{"compound": "Ta2MoWC3", "space_group": "#160", "method": "PET-OMat-S (machine-learned potential)", "G_H [GPa]": 83.72, "E_Hill [GPa]": 228.5, "elastic constant C11 [GPa]": 455.8, "elastic constant C12 [GPa]": 163.7, "elastic constant C13 [GPa]": 216.7, "elastic constant C33 [GPa]": 427.3}
{"compound": "BaPbSe2", "space_group": "#194", "method": "MACE-MPA-0 (machine-learned potential)", "G_H [GPa]": 21.84, "E_Hill [GPa]": 55.55, "elastic constant C11 [GPa]": 65.45, "elastic constant C12 [GPa]": 27.97, "elastic constant C13 [GPa]": 27.61, "elastic constant C33 [GPa]": 67.79}
{"compound": "ScHgZnAl", "space_group": "#216", "method": "DFT-LDA", "G_H [GPa]": 11.18, "E_Hill [GPa]": 32.29, "elastic constant C11 [GPa]": 99.17, "elastic constant C12 [GPa]": 92.96, "elastic constant C44 [GPa]": 24.36, "Poisson's ratio ν_H in the Hill approximation": 0.443}
{"compound": "antiperovskite Sr3NSb", "method": "DFT (PBEsol)", "G_H [GPa]": 41.29, "E_Hill [GPa]": 97.31, "elastic constant C11 [GPa]": 111.1, "elastic constant C12 [GPa]": 20.08, "elastic constant C44 [GPa]": 38.69, "highest zone-center phonon frequency of the computed cell [cm^-1]": 392.2}
{"compound": "Cs3Ag3As2", "space_group": "#166", "method": "PET-OMAD-S (machine-learned potential)", "G_H [GPa]": 7.99, "E_Hill [GPa]": 21.19, "elastic constant C11 [GPa]": 31.89, "elastic constant C12 [GPa]": 10.26, "elastic constant C13 [GPa]": 15.28, "elastic constant C33 [GPa]": 39.62}
{"compound": "SrAl2C2", "space_group": "#164", "method": "PET-MAD-S 1.6 (machine-learned potential)", "G_H [GPa]": 102.3, "E_Hill [GPa]": 236.3, "elastic constant C11 [GPa]": 261.5, "elastic constant C12 [GPa]": 44.09, "elastic constant C13 [GPa]": 47.61, "elastic constant C33 [GPa]": 227.5}
{"compound": "InGaSeTe", "space_group": "#156", "method": "MACE-MPA-0+D3(BJ) (machine-learned potential)", "G_H [GPa]": 13.89, "E_Hill [GPa]": 35.70, "elastic constant C11 [GPa]": 61.44, "elastic constant C12 [GPa]": 21.02, "elastic constant C13 [GPa]": 12.31, "elastic constant C33 [GPa]": 41.67}
{"compound": "Cs2CaBrClI2", "space_group": "#71", "method": "PET-OMat-S (machine-learned potential)", "G_H [GPa]": 5.83, "E_Hill [GPa]": 15.14, "highest zone-center phonon frequency of the computed cell [cm^-1]": 220.8, "mixing energy relative to Cs2CaCl2I2 and Cs2CaBr2I2 in the I4/mmm structure [meV per atom]": 0.527, "Poisson's ratio ν_H in the Hill approximation": 0.298, "polycrystalline longitudinal elastic wave velocity v_l [km/s]": 2.379}
{"compound": "SrTl2P2", "space_group": "#194", "method": "r2SCAN meta-GGA", "G_H [GPa]": 29.44, "E_Hill [GPa]": 73.02, "elastic constant C11 [GPa]": 89.38, "elastic constant C12 [GPa]": 24.06, "elastic constant C13 [GPa]": 26.10, "elastic constant C33 [GPa]": 89.87}
{"compound": "GaAlB2N4", "space_group": "#8", "method": "PET-MAD-S 1.6 (machine-learned potential)", "G_H [GPa]": 178.9, "E_Hill [GPa]": 440.8, "Poisson's ratio ν_H in the Hill approximation": 0.232, "theoretical Vickers hardness (H_v, empirical model) [GPa]": 27.02, "polycrystalline longitudinal elastic wave velocity v_l [km/s]": 10.74, "aggregate shear-wave velocity V_S [km/s]": 6.348}
{"compound": "In2PSb", "space_group": "#160", "method": "MACE-MPA-0+D3(BJ) (machine-learned potential)", "G_H [GPa]": 18.34, "E_Hill [GPa]": 49.37, "elastic constant C11 [GPa]": 84.42, "elastic constant C12 [GPa]": 41.04, "elastic constant C13 [GPa]": 35.05, "elastic constant C33 [GPa]": 89.48}
{"compound": "Y3Ni2CuAl3", "space_group": "#189", "method": "MACE-MPA-0 (machine-learned potential)", "G_H [GPa]": 41.66, "E_Hill [GPa]": 107.1, "elastic constant C11 [GPa]": 131.4, "elastic constant C12 [GPa]": 51.28, "elastic constant C13 [GPa]": 69.08, "elastic constant C33 [GPa]": 108.6}
{"compound": "NaLiMgS2", "space_group": "#156", "method": "DFT (PBEsol)", "G_H [GPa]": 21.83, "E_Hill [GPa]": 55.02, "elastic constant C11 [GPa]": 78.69, "elastic constant C12 [GPa]": 31.88, "elastic constant C13 [GPa]": 20.13}
{"compound": "Ba2ZrSnO6", "space_group": "#225", "method": "PET-OMAD-S (machine-learned potential)", "G_H [GPa]": 89.78, "E_Hill [GPa]": 224.9, "elastic constant C11 [GPa]": 282.3, "elastic constant C12 [GPa]": 86.22, "elastic constant C44 [GPa]": 84.66, "Poisson's ratio ν_H in the Hill approximation": 0.253}
{"compound": "CaIn2O4", "space_group": "P21/m", "method": "MACE-MPA-0 (machine-learned potential)", "G_H [GPa]": 38.67, "E_Hill [GPa]": 101.3, "highest zone-center phonon frequency of the computed cell [cm^-1]": 546.5, "Poisson's ratio ν_H in the Hill approximation": 0.309, "polycrystalline longitudinal elastic wave velocity v_l [km/s]": 5.116, "aggregate shear-wave velocity V_S [km/s]": 2.688}
{"compound": "LiHg2TlSe4", "space_group": "#121", "method": "PET-MAD-S 1.6 (machine-learned potential)", "G_H [GPa]": 12.60, "E_Hill [GPa]": 33.93, "elastic constant C11 [GPa]": 44.30, "elastic constant C12 [GPa]": 31.96, "elastic constant C13 [GPa]": 32.86, "elastic constant C33 [GPa]": 48.99}
{"compound": "YAgS2", "space_group": "#5", "method": "PET-OMAD-S (machine-learned potential)", "G_H [GPa]": 29.74, "E_Hill [GPa]": 78.12, "Poisson's ratio ν_H in the Hill approximation": 0.314, "polycrystalline longitudinal elastic wave velocity v_l [km/s]": 4.627, "aggregate shear-wave velocity V_S [km/s]": 2.412, "Debye temperature from elastic constants [K]": 290.3}
{"compound": "La2Zn2AsSbO2", "space_group": "#99", "method": "DFT (PBEsol)", "G_H [GPa]": 31.27, "E_Hill [GPa]": 81.78, "elastic constant C11 [GPa]": 155.0, "elastic constant C12 [GPa]": 42.70, "elastic constant C13 [GPa]": 44.77, "elastic constant C33 [GPa]": 86.26}
{"compound": "Cd4SnSe2Te3", "space_group": "#160", "method": "PET-OMAD-S (machine-learned potential)", "G_H [GPa]": 22.68, "E_Hill [GPa]": 59.85, "elastic constant C11 [GPa]": 84.93, "elastic constant C12 [GPa]": 37.44, "elastic constant C13 [GPa]": 43.71, "elastic constant C33 [GPa]": 77.07}
{"compound": "Zr2PtS3Se3", "space_group": "P3m1", "method": "SevenNet-l3i5+D3(BJ) (machine-learned potential)", "G_H [GPa]": 25.80, "E_Hill [GPa]": 66.44, "elastic constant C11 [GPa]": 120.2, "elastic constant C12 [GPa]": 41.26, "elastic constant C13 [GPa]": 28.29, "elastic constant C33 [GPa]": 62.27}
{"compound": "ZrSc3Au4", "space_group": "#107", "method": "MACE-MPA-0 (machine-learned potential)", "G_H [GPa]": 36.16, "E_Hill [GPa]": 96.00, "highest zone-center phonon frequency of the computed cell [cm^-1]": 185.5, "Poisson's ratio ν_H in the Hill approximation": 0.327, "polycrystalline longitudinal elastic wave velocity v_l [km/s]": 3.680, "aggregate shear-wave velocity V_S [km/s]": 1.864}
{"compound": "SrPtAuIn", "space_group": "R3m", "method": "SevenNet-l3i5 (machine-learned potential)", "G_H [GPa]": 19.61, "E_Hill [GPa]": 53.09, "elastic constant C11 [GPa]": 109.8, "elastic constant C12 [GPa]": 74.53, "elastic constant C13 [GPa]": 34.93, "elastic constant C33 [GPa]": 69.28}
{"compound": "HfSnS3Se", "space_group": "#6", "method": "rVV10", "G_H [GPa]": 17.85, "E_Hill [GPa]": 45.78, "Poisson's ratio ν_H in the Hill approximation": 0.282}
{"compound": "CaHfGa", "space_group": "#129", "method": "PET-MAD-S 1.6 (machine-learned potential)", "G_H [GPa]": 30.51, "E_Hill [GPa]": 77.11, "elastic constant C11 [GPa]": 94.52, "elastic constant C12 [GPa]": 33.13, "elastic constant C13 [GPa]": 39.77, "elastic constant C33 [GPa]": 75.87}
{"compound": "TiMoPtAl5", "space_group": "#25", "method": "PET-OMat-S (machine-learned potential)", "G_H [GPa]": 80.35, "E_Hill [GPa]": 200.7, "Poisson's ratio ν_H in the Hill approximation": 0.249, "polycrystalline longitudinal elastic wave velocity v_l [km/s]": 6.131, "aggregate shear-wave velocity V_S [km/s]": 3.545, "Debye temperature from elastic constants [K]": 471.1}
{"compound": "In4Sb3P", "space_group": "#8", "method": "DFT (PBEsol)", "G_H [GPa]": 21.32, "E_Hill [GPa]": 55.48, "Poisson's ratio ν_H in the Hill approximation": 0.301, "theoretical Vickers hardness (H_v, empirical model) [GPa]": 3.220, "polycrystalline longitudinal elastic wave velocity v_l [km/s]": 3.682, "aggregate shear-wave velocity V_S [km/s]": 1.964}
{"compound": "AlNiF6", "space_group": "#148", "method": "PET-OMat-S (machine-learned potential)", "remark": "doubtful: the cell is unstable against strain in DFT", "G_H [GPa]": 53.37, "E_Hill [GPa]": 118.3, "elastic constant C11 [GPa]": 104.1, "elastic constant C12 [GPa]": -12.31, "elastic constant C13 [GPa]": 40.55, "elastic constant C33 [GPa]": 149.3}
{"compound": "Hf3PdAg2", "space_group": "#123", "method": "PET-OMat-S (machine-learned potential)", "remark": "doubtful: it relaxed to a cell whose proportions differ from the given one's by over 8%", "G_H [GPa]": 23.76, "E_Hill [GPa]": 67.00, "elastic constant C11 [GPa]": 136.7, "elastic constant C12 [GPa]": 116.8, "elastic constant C13 [GPa]": 118.8, "elastic constant C33 [GPa]": 135.3}
{"compound": "Al5Bi2As2Sb", "space_group": "#160", "method": "PET-OMAD-S (machine-learned potential)", "G_H [GPa]": 24.24, "E_Hill [GPa]": 62.77, "elastic constant C11 [GPa]": 84.82, "elastic constant C12 [GPa]": 34.30, "elastic constant C13 [GPa]": 31.23, "elastic constant C33 [GPa]": 95.96}
{"compound": "Ca4AsPF2", "space_group": "#25", "method": "SevenNet-l3i5 (machine-learned potential)", "G_H [GPa]": 28.14, "E_Hill [GPa]": 71.01, "highest zone-center phonon frequency of the computed cell [cm^-1]": 292.4, "mixing energy relative to Ca2PF and Ca2AsF in the Pmmn structure [meV per atom]": 0.839, "Poisson's ratio ν_H in the Hill approximation": 0.262, "polycrystalline longitudinal elastic wave velocity v_l [km/s]": 5.581}
{"compound": "Ca3Cu2Ga", "space_group": "#123", "method": "MACE-MPA-0 (machine-learned potential)", "G_H [GPa]": 24.41, "E_Hill [GPa]": 60.26, "elastic constant C11 [GPa]": 70.87, "elastic constant C12 [GPa]": 20.22, "elastic constant C13 [GPa]": 25.46, "elastic constant C33 [GPa]": 56.79}
{"compound": "Ca2PtO4", "space_group": "#65", "method": "DFT (PBEsol)", "G_H [GPa]": 51.49, "E_Hill [GPa]": 132.7, "Poisson's ratio ν_H in the Hill approximation": 0.288, "polycrystalline longitudinal elastic wave velocity v_l [km/s]": 5.545, "aggregate shear-wave velocity V_S [km/s]": 3.024}